- substrate-free HfO2 film with a thickness of 6 cation layers, cut parallel to the (001) plane of the polar Pca21 crystal, polar axis c, 1×2 cell, with 2 × (OH⁻ added on the positive face and H⁺ added on the negative face), doped with 1 La for Hf and 1 F for O per 52 Å² cell, dopants in the outermost cation layer at the polarization's positive face: LDA on r2SCAN+rVV10 geometries (remark: not checked against measurements) solution energy (taking up hexagonal La2O3 and HF and giving off monoclinic HfO2 and H2O) -2.382 eV per La
- a free-standing (101) film of 6 cation layers cut from tetragonal (P42/nmc) ZrO2, indexed on a 3.6 × 3.6 × 5.2 Å cell, bare, doped with 1 La for Zr and 1 interstitial H per 45 Å² cell, dopants in the outermost cation layer: LDA on r2SCAN+rVV10 geometries (remark: not checked against measurements) solution energy (taking up hexagonal La2O3 and H2O and giving off monoclinic ZrO2) -2.495 eV per La, change on doping in the vacuum-level step (face near the dopants minus far face) -1.18 eV
- a free-standing (001) film of 6 cation layers cut from polar orthorhombic (Pca21) Hf0.5Zr0.5O2, polar axis c, Hf and Zr in alternate planes, 1×2 cell, with 2 × (OH⁻ added on the positive face and H⁺ added on the negative face), doped with 1 La for Hf and 1 interstitial H per 53 Å² cell, dopants in the middle layers: PBEsol on r2SCAN+rVV10 geometries (remark: not checked against measurements; includes a lasting rearrangement of the host) solution energy (taking up hexagonal La2O3 and H2O and giving off monoclinic HfO2) -0.162 eV per La